At the rev-vdW-DF2//r2SCAN+rVV10 level, the reaction HCl(g) → HCl(surface, split or whole) on Si(111), with one H on each top Si atom, after adsorbing 2.6 HCl per nm² (1.15 nm² cell) (remark: r2SCAN+rVV10 missed its lab check on metals; a rebuilt layer, which a real surface needn't reach) shows a mean energy of reaction for building up this coverage from zero of -0.61 eV.

According to r2SCAN+rVV10, the reaction H(surface) + HI(g) → I(surface) + H2(g) on I-for-H exchanged 4H-SiC(0001̄) (1.0 per nm²) starting from one H on every top C (surface area of 0.98 nm² per cell) (remark: this method missed its lab check on metals; on the hexagonally stacked one of this polytype's two terraces) has a mean energy of reaction for building up this coverage from zero of 0.25 eV.

At the rev-vdW-DF2//r2SCAN+rVV10 level, the reaction H(surface) + 1/2 Cl2(g) → Cl(surface) + 1/2 H2(g) on (2×1) Ge(100) with H on every dimer atom, one each, after 1.6 nm⁻² of the H is displaced by Cl (surface area of 1.28 nm² per cell) (remark: r2SCAN+rVV10 missed its lab check on metals) shows a mean energy of reaction for building up this coverage from zero of -1.60 eV.

At the r2SCAN+rVV10 level, the reaction NH2(surface) + HF(g) → F(surface) + NH3(g) on NH₂/H-terminated GaN(101̄0) (NH₂ on every top Ga, H on every top N) with 6.1 NH₂ nm⁻² exchanged for F (surface area of 0.99 nm² per cell) (remark: not checked against measurements) shows a mean energy of reaction for building up this coverage from zero of -0.73 eV and a ΔE_r averaged over the coverage interval starting at 4.1 nm⁻² and ending at this coverage of -0.45 eV.

At the RPBE//r2SCAN+rVV10 level, the reaction H(surface) + 1/2 F2(g) → F(surface) + 1/2 H2(g) on diamond(111), with one H on each top C atom, after replacing 4.6 H per nm² by F (surface area of 0.88 nm² per cell) (remark: r2SCAN+rVV10 missed its lab check on metals) shows a mean energy of reaction for building up this coverage from zero of -1.82 eV.

At the RPBE//r2SCAN+rVV10 level, the reaction HBr(g) → Br(surface) + 1/2 H2(g) on InP (110) surface, bare before adsorption, with 2.7 × 10¹⁴ Br atoms/cm² adsorbed (surface area of 1.47 nm² per cell) (remark: r2SCAN+rVV10 missed its lab check on metals; a rebuilt layer, which a real surface needn't reach) shows a mean energy of reaction for building up this coverage from zero of -0.85 eV.